When ordered InAs0.25P0.75 (space group Amm2, no. 38) is calculated with HSE06, on the structure from B3LYP, of the electrons alone, at long wavelengths, the refractive index in HSE06 is 3.201 and the birefringence in HSE06 is 0.007.
When HgTeO3 (space group P-1, no. 2) is calculated with HSE06, on the structure from r2SCANh, of the electrons alone, at long wavelengths, the refractive index in HSE06 is 2.086 and the birefringence in HSE06 is 0.054.
We ran HSE06, on the structure from r2SCAN+U, of the electrons alone, at long wavelengths on Ca2V3O8 (space group C2/m) and found that its refractive index in HSE06 is 2.082 and its birefringence in HSE06 is 0.389.
When In2AlN3 (space group Cmc21, no. 36) is calculated with HSE06, on the structure from r2SCANh, of the electrons alone, at long wavelengths, the refractive index in HSE06 is 2.369 and the birefringence in HSE06 is 0.021.
We ran HSE06, on the structure from r2SCAN+U+rVV10, of the electrons alone, at long wavelengths on Li3Mn2Cl8 (space group P2/c, no. 13) and found that its refractive index in HSE06 is 1.821 and its birefringence in HSE06 is 0.172.
We ran HSE06, on the structure from r2SCAN, of the electrons alone, at long wavelengths on Er3O4Cl (space group Cmcm, no. 63) and found that its refractive index in HSE06 is 1.849 and its birefringence in HSE06 is 0.026.
We ran HSE06, on the structure from r2SCAN+U, of the electrons alone, at long wavelengths on rock salt NiO and found that its refractive index in HSE06 is 2.260 and its birefringence in HSE06 is 0.000. In experiments on it, the refractive index is 2.37 (at 670.8 nm) and the size of the birefringence is 0.003 (at 590 nm, thin layer, single antiferromagnetic domain below Néel temperature, optic axis [111], approximate).
When Sc2Mo3O12 (space group Pbcn, no. 60) is calculated with HSE06, on the structure from r2SCAN, of the electrons alone, at long wavelengths, the refractive index in HSE06 is 1.731 and the birefringence in HSE06 is 0.030.
We ran HSE06, on the structure from r2SCANh, of the electrons alone, at long wavelengths on Sr2AlNbO6 (space group Fm-3m, no. 225) and found that its refractive index in HSE06 is 2.009 and its birefringence in HSE06 is 0.000.
When LaSiBO5 (space group P31, no. 144) is calculated with HSE06, on the structure from r2SCANh, of the electrons alone, at long wavelengths, the refractive index in HSE06 is 1.772 and the birefringence in HSE06 is 0.017.
When double perovskite La2NiTiO6 is calculated with HSE06, on the structure from r2SCAN+U, of the electrons alone, at long wavelengths, the refractive index in HSE06 is 2.211 and the birefringence in HSE06 is 0.026.
We ran HSE06, on the structure from r2SCAN0, of the electrons alone, at long wavelengths on K2NiF4-type Ca2GeO4 and found that its refractive index in HSE06 is 1.868 and its birefringence in HSE06 is 0.014.